Computed values

| Compound | Case | Functional | Remark | Average inclination of the tails to the substrate normal [deg] |
|---|---|---|---|---|
| bare TiN(100) | ordered monolayer of the sulfonic acid C10H5F17O3S (R-SO3H → RSO3* + ½ H2, R = 1H,1H,2H,2H-perfluorodecyl), 3.2 molecules per nm², 2 per cell | rev-vdW-DF2 | this kind of calculation missed its lab check; such tilts were far too large | 37 |
| pristine RuAl(110) | ordered monolayer of C6H6O (R-OH → RO* + ½ H2, R = phenyl), coverage 3.99 molecules nm⁻², 2 per surface cell | rev-vdW-DF2 | this kind of calculation missed its lab check; r2SCAN+rVV10's magnetism here may be an artefact; such tilts were far too large | 48 |
| clean Ta(110) single-crystal surface | ordered monolayer of the phosphonic acid C11H23O3P (R-PO(OH)2 → RPO3H* + ½ H2, R = undec-10-enyl), coverage 5.21 molecules nm⁻², 2 per surface cell | rev-vdW-DF2 | this kind of calculation missed its lab check; such tilts were far too large | 18.5 |
| bare Cu(100) | ordered monolayer of the alcohol C12H26O (R-OH → RO* + ½ H2, R = dodecyl), 5.26 molecules per nm², 2 per cell | rev-vdW-DF2 | this kind of calculation missed its lab check; such tilts were far too large | 29.5 |
| bare tetragonal SrTiO3(001), TiO2-ended | ordered monolayer of the alcohol C18H38O (R-OH → RO* + H*, R = octadecyl, H* on a surface anion), 4.95 molecules per nm², 3 per cell | rev-vdW-DF2 | this kind of calculation missed its lab check; such tilts were far too large; protons moved, so the layer isn't quite the equation's product | 30.7 |
| clean θ-TaN(0001) (Ta-terminated) | ordered monolayer of the thiol C12H26S (R-SH → RS* + ½ H2, R = dodecyl), coverage 3.84 molecules nm⁻², 2 per surface cell | rev-vdW-DF2 | this kind of calculation missed its lab check; such tilts were far too large | 48 |
| bare (101)-oriented anatase TiO2 substrate | ordered monolayer of the sulfonic acid C10H5F17O3S (R-SO3H → RSO3* + H*, R = 1H,1H,2H,2H-perfluorodecyl, H* on a surface anion), coverage 2.07 molecules nm⁻², 2 per surface cell | rev-vdW-DF2 | this kind of calculation missed its lab check; such tilts were far too large | 57.5 |
| clean Al(111) single-crystal surface | ordered monolayer of the phosphonic acid C7H9O3P (R-PO(OH)2 → RPO3H* + ½ H2, R = benzyl), coverage 4.84 molecules nm⁻², 2 per surface cell | rev-vdW-DF2 | this kind of calculation missed its lab check; such tilts were far too large | 27 |
| bare GaN(10-10) | ordered monolayer of the thiol C12H23F3S (R-SH → RS* + H*, R = 12,12,12-trifluorododecyl, H* on a surface anion), 2.43 molecules per nm², 2 per cell | rev-vdW-DF2 | this kind of calculation missed its lab check; such tilts were far too large | 64 |
| clean Re(0001) single-crystal surface | ordered monolayer of the thiol C8H18S (R-SH → RS* + ½ H2, R = octyl), coverage 4.36 molecules nm⁻², 2 per surface cell | rev-vdW-DF2 | this kind of calculation missed its lab check; such tilts were far too large | 41.5 |
| pristine AlN(10-10) | ordered monolayer of the phosphonic acid C7H9O3P (R-PO(OH)2 → RPO3H* + H*, R = benzyl, H* on a surface anion), coverage 4.32 molecules nm⁻², 2 per surface cell | rev-vdW-DF2 | this kind of calculation missed its lab check; such tilts were far too large; protons moved, so the layer isn't quite the equation's product; the molecules pull a cation off the surface, and may etch it | 29.5 |
| bare rutile SnO2(110) | ordered monolayer of the thiol C6H5F9S (R-SH → RS* + H*, R = 1H,1H,2H,2H-perfluorohexyl, H* on a surface anion), 3.11 molecules per nm², 2 per cell | rev-vdW-DF2 | this kind of calculation missed its lab check; sensitive to the slab's thickness; such tilts were far too large | 49 |
| unmodified HfO2(-111) in the monoclinic phase | ordered monolayer of the carboxylic acid C7HF5O2 (R-COOH → RCOO* + H*, R = pentafluorophenyl, H* on a surface anion), coverage 3.44 molecules nm⁻², 3 per surface cell | rev-vdW-DF2 | this kind of calculation missed its lab check; such tilts were far too large | 10.7 |
| clean Nb(110) single-crystal surface | ordered monolayer of the phosphonic acid C8H19O3P (R-PO(OH)2 → RPO3H* + ½ H2, R = octyl), coverage 3.72 molecules nm⁻², 2 per surface cell | rev-vdW-DF2 | this kind of calculation missed its lab check; such tilts were far too large | 49 |
| 4H-polytype SiC(0001) with every topmost Si atom bearing one OH | ordered monolayer of the silanetriol C11H27NO3Si (O-H* + R-Si(OH)3 → O-Si(OH)2R* + H2O, R = 11-aminoundecyl), coverage 3.49 molecules nm⁻², 2 per surface cell | rev-vdW-DF2 | this kind of calculation missed its lab check; on the hexagonally stacked one of this polytype's two terraces; such tilts were far too large; the silanes aren't cross-linked | 49.5 |
| pristine (10-10) surface of wurtzite ZnO | ordered monolayer of the carboxylic acid C13H26O2 (R-COOH → RCOO* + H*, R = dodecyl, H* on a surface anion), coverage 4.47 molecules nm⁻², 3 per surface cell | rev-vdW-DF2 | this kind of calculation missed its lab check; such tilts were far too large | 37.7 |
| bare Rh(111) | ordered monolayer of the phosphonic acid C7H9O3P (R-PO(OH)2 → RPO3H* + ½ H2, R = benzyl), 4.02 molecules per nm², 2 per cell | rev-vdW-DF2 | this kind of calculation missed its lab check; such tilts were far too large | 41 |
| clean Co(0001) single-crystal surface | ordered monolayer of the amine C10H6F17N (R-NH2 → RNH2*, R = 1H,1H,2H,2H-perfluorodecyl), coverage 3.81 molecules nm⁻², 2 per surface cell | rev-vdW-DF2 | this kind of calculation missed its lab check; such tilts were far too large | 28 |
| clean Pt(111) single-crystal surface | ordered monolayer of the phosphonic acid C6H7O3P (R-PO(OH)2 → RPO3H* + ½ H2, R = phenyl), coverage 4.28 molecules nm⁻², 2 per surface cell | rev-vdW-DF2 | this kind of calculation missed its lab check; such tilts were far too large | 21 |